[HSE06 on r2SCAN geometries] amorphous InGaZnO4 (a-InGaZnO4), Ga atom (bonded to 5 O; 3.99 Å from the defect) at interstitial H (charge -1; as H on metal; nearest metals Zn at 1.7 Å, In at 1.9 Å, Zn at 2.4 Å, In at 3.1 Å and Ga at 3.5 Å) (remark: such values missed their lab check; a learned potential made the glass; usually not the lowest form at this charge): ⁷¹Ga C_Q = -28.0 MHz